DFT results

| Compound | Space group | System | Method | Remark | Spin density integrated over the atom's Voronoi cell [electrons] |
|---|---|---|---|---|---|
| monoclinic hafnium(IV) oxide | - | defect pair of a nitrogen-on-oxygen substitution and a magnesium-on-hafnium substitution, charge +2, spin 1/2, on the O site with 3 Hf at a mean 2.08 Å, about C1 symmetry, nucleus: Hf with 6 O at 2.00 to 2.26 Å and 1 N at 2.61 Å, 2.61 Å from the atom with the most spin | PBEsol on HSE06 geometries | - | 0.030 |
| diamond cubic elemental silicon | - | defect pair of the fluorine interstitial and a substitutional carbon dopant, charge 0, spin 1/2, about Cs symmetry, nucleus: Si with 4 Si at 2.35 to 2.41 Å, 4.17 Å from the atom with the most spin, mean of 2 alike | r2SCAN on HSE06 geometries | this charge is never the stable one; probably depends on the cell's size | 0.004 |
| alpha-quartz SiO2 | P3221 | Sn on Si's site next to a vacancy of O, charge -1, spin 1/2, about C1 symmetry, nucleus: Si with 3 O at 1.63 to 1.64 Å, 2.7 Å from the atom with the most spin | PBEsol on HSE06 geometries | - | 0.299 |
| β-trisilicon tetranitride | - | oxygen interstitial, charge -1, spin 1/2, about Cs symmetry, nucleus: Si with 1 O at 1.76 Å and 4 N at 1.77 to 1.92 Å, 1.76 Å from the atom with the most spin | r2SCAN on HSE06 geometries | this charge is never the stable one | -0.011 |
| 4H-carborundum | - | defect pair of a nitrogen-on-carbon substitution and a boron-on-carbon substitution, 4H polytype, charge +1, spin 1/2, on the hexagonal site of C and the quasi-cubic site of C, about C1 symmetry, nucleus: Si with 2 C at 1.87 Å, 1 N at 1.91 Å and 1 B at 1.92 Å, 1.92 Å from the atom with the most spin | PBEsol on HSE06 geometries | - | 0.007 |
| hexagonal lanthanum sesquioxide | P-3m1 | defect pair of an oxygen-site vacancy and an oxygen-site vacancy, charge -2, spin 1, on the O site with 6 La at a mean 2.73 Å and the O site with 4 La at a mean 2.39 Å, about Cs symmetry, nucleus: La with 6 O at 2.41 to 3.05 Å, with the most spin | DD-PBE0 on HSE06 geometries | - | 0.477 |
| zincblende SiGe | - | defect pair of a silicon-site vacancy and a boron-on-germanium substitution, an ordered alloy, charge 0, spin 1/2, about Cs symmetry, nucleus: Si with 4 Ge at 2.39 to 2.43 Å, 5.95 Å from the atom with the most spin, mean of 2 alike | r2SCAN on HSE06 geometries | - | 0.032 |
| diamond (carbon) | - | defect pair of a carbon vacancy and a substitutional boron dopant, charge 0, spin 1/2, about Cs symmetry, nucleus: C with 4 C at 1.51 to 1.56 Å, 1.51 Å from the atom with the most spin, mean of 2 alike | r2SCAN on HSE06 geometries | may be spin-contaminated | -0.004 |
| wurtzite zinc monoxide | P6$_{3}$mc | copper-on-zinc substitution, charge +1, spin 1, about C1 symmetry, nucleus: Cu with 4 O at 1.88 to 1.91 Å, part of the defect and with the most spin | DD-PBE0 on HSE06 geometries | - | 0.993 |